Simulation summary

When a neutral Y-on-Pd antisite defect (site 4 of 5) in Y3TaPd12 intermetallic in #123 (32-atom cell, from the pure elements) is calculated with r2SCAN+SOC (remark: doubtful: it includes the strain energy of another functional's geometry), the formation energy is 1.49 eV.